DFT results

GaAs [F-43m], C on As's site at the Ga core of the 30° Shockley partial, Burgers vector 1/6⟨112⟩, line along ⟨110⟩, glide plane (111), core structure: glide set, with its core atoms paired along the line, one defect per 16.0 Å of line by r²SCAN (remark: not checked against measurements; includes the potential of a charged line, which depends on the cell) -> +1/-1 charge-state transition energy at the dislocation core, referenced to the bulk valence band edge 0.51 eV
Si [#227], interstitial iron atom at a 30° Shockley partial dislocation, Burgers vector 1/6⟨112⟩, line along ⟨110⟩, glide plane (111), core structure: glide set, with its core atoms paired along the line, one defect per 15.4 Å of line by r²SCAN (remark: not checked against measurements) -> +1/0 charge-state transition energy in the bulk crystal, away from the dislocation, referenced to the bulk valence band edge 0.15 eV